DFT results

DFT (r2SCAN) gives BaSi2As2 [P42mc] a mean static permittivity of 16.6, a mean polar phonon of 18 meV and a mean phonon of 25 meV. DFT (r2SCAN) gives ordered Ga₀.₂Al₀.₈P [Imm2, #44] a mean static permittivity of 9.9, a mean polar phonon of 58 meV and a mean phonon of 37 meV. DFT (r2SCAN) predicts that ordered Mg₀.₅Cd₀.₅Se [R3m, #160] has a mean static permittivity of 8.0, a mean polar phonon of 31 meV and a mean phonon of 20 meV. DFT (r2SCAN) predicts that TcP3 [Pnma] has a mean static permittivity of 30.4, a mean polar phonon of 43 meV and a mean phonon of 39 meV. DFT (r2SCAN) predicts that MgZnO2 [Pna21] has a mean static permittivity of 6.9, a mean polar phonon of 77 meV and a mean phonon of 45 meV. DFT (r2SCAN) predicts that β-Zr₂N₂S has a mean static permittivity of 21.5, a mean polar phonon of 69 meV and a mean phonon of 44 meV. DFT (r2SCAN) gives Fe₃Al₂Si₃ [P1̄, #2] a mean static permittivity of 44.1, a mean polar phonon of 50 meV and a mean phonon of 39 meV. DFT (r2SCAN) gives Cu₂CdGeTeS₃ [Cm, #8] a mean static permittivity of 12.5, a mean polar phonon of 28 meV and a mean phonon of 22 meV. DFT (r2SCAN) gives rhombohedral aluminum carbide a mean static permittivity of 15.8, a mean polar phonon of 87 meV and a mean phonon of 59 meV. DFT (r2SCAN) gives Zn₃V₂O₈ (zinc orthovanadate) [C2/c, #15] a mean static permittivity of 10.8, a mean polar phonon of 53 meV and a mean phonon of 47 meV. DFT (r2SCAN) predicts that IrSiS [P2₁/c, #14] has a mean static permittivity of 16.5, a mean polar phonon of 49 meV and a mean phonon of 35 meV. DFT (r2SCAN) predicts that GaAlSb2 [P-4m2] has a mean static permittivity of 13.6, a mean polar phonon of 33 meV and a mean phonon of 22 meV. DFT (r2SCAN) gives CaGeO3 wollastonite [P-1] a mean static permittivity of 7.6, a mean polar phonon of 63 meV and a mean phonon of 46 meV. In experiments on CaGeO3 (perovskite, Pnma), the static permittivity is 25 (approximate, decompressed high-pressure phase, infrared reflectivity). DFT (r2SCAN) gives chalcopyrite Ga₀.₅Al₀.₅As a mean static permittivity of 11.7, a mean polar phonon of 40 meV and a mean phonon of 26 meV. DFT (r2SCAN) predicts that CaIn₂P₂ [P6₃/mmc, #194] has a mean static permittivity of 17.1, a mean polar phonon of 39 meV and a mean phonon of 22 meV. DFT (r2SCAN) gives Ca3Al2O6 [I4/mmm] a mean static permittivity of 15.6, a mean polar phonon of 68 meV and a mean phonon of 47 meV. Experiment gives Ca3Al2O6 (Pa-3) a static permittivity of 14.5 (ceramic, microwave frequency, sintered at 1425 C). DFT (r2SCAN) gives chalcopyrite CdSiAs2 [I-42d] a mean static permittivity of 13.9, a mean polar phonon of 27 meV and a mean phonon of 24 meV. DFT (r2SCAN) predicts that rutile SnO2 [P42/mnm] has a mean static permittivity of 11.0, a mean polar phonon of 71 meV and a mean phonon of 48 meV. Measurements on it find a static permittivity of 14 (cassiterite, natural mineral grains). DFT (r2SCAN) gives Zn3MoN4 [Pmn21] a mean static permittivity of 13.7, a mean polar phonon of 70 meV and a mean phonon of 46 meV. DFT (r2SCAN) gives Hg3BeS4 [I-42m] a mean static permittivity of 19.6, a mean polar phonon of 23 meV and a mean phonon of 25 meV. DFT (r2SCAN) predicts that Ba₃TeSe₂ [Immm, #71] has a mean static permittivity of 12.2, a mean polar phonon of 20 meV and a mean phonon of 11 meV. DFT (r2SCAN) predicts that SrCaZnAs₂ [Cmc2₁, #36] has a mean static permittivity of 16.1, a mean polar phonon of 26 meV and a mean phonon of 18 meV. DFT (r2SCAN) gives Be₂SnSiP₄ [I4̄, #82] a mean static permittivity of 11.0, a mean polar phonon of 49 meV and a mean phonon of 42 meV. DFT (r2SCAN) predicts that Ruddlesden-Popper Ba2ZrO4 [I4/mmm] has a mean static permittivity of 36.8, a mean polar phonon of 59 meV and a mean phonon of 31 meV.